compound & case & method & remark & quadrupole coupling C_Q of ⁷¹Ga [MHz] & field-gradient asymmetry η \\
\hline
amorphous indium gallium oxide with an atomic In:Ga ratio of 1:2 & Ga atom (bonded to 5 O at 1.84 to 2.10 Å), quenched sample no. 4, free of defects & DFT-r2SCAN & such values missed their lab check; a learned potential made the glass & 16.9 & 0.64 \\